Pca2₁ HfO2, (101)-oriented film, ε = +1% (biaxial), monodomain, x1 along the long cell axis, x3 along P referenced to fluorite by r²SCAN (remark: not checked against measurements) → effective piezoelectric coefficient d33,f of a clamped film along the film normal -3.19 pm/V